Computed values

Within DD-PBE0 on HSE06 geometries, a gallium substitutional on silicon in beta-Si₃N₄ (charge 0, spin 1/2, about Cs symmetry, nucleus: N with 2 Si at 1.77 Å and 1 Ga at 1.95 Å, with the most spin) is found to have a ¹⁴N isotropic hyperfine coupling constant of 26.6 MHz, a dipolar hyperfine coupling T of ¹⁴N (A∥ = A_iso + 2T) of 35.2 MHz, a ¹⁴N nuclear quadrupole coupling constant of 3.80 MHz and a spin density integrated over the atom's Voronoi cell of 0.709 electrons.